amorphous InGaZnO4, O atom (neighbours Ga at 1.87 Å (which has 4 O), Zn at 1.89 Å (4 O), Zn at 1.96 Å (4 O); 2.54 Å from the defect) at an O vacancy (charge 0; the missing O was bonded to 1 In and 3 Zn; nearest metals In at 1.6 Å, Zn at 1.8 Å, Zn at 2.2 Å, Zn at 2.6 Å and In at 3.2 Å), 1 eV broadening, energy scale calibrated to ZnO's measured peak by r2SCAN with half a core hole (remark: not checked against measurements; a learned potential made the glass) -> peak absorption cross section at the oxygen K edge (1st peak out of 4) 1.11 Mb, O K-edge absorption cross section at the 2nd of 4 peaks 0.73 Mb, maximum cross-section of the 3rd of 4 peaks in the O K-edge absorption spectrum 0.68 Mb, O K-edge absorption cross section at the 4th of 4 peaks 0.58 Mb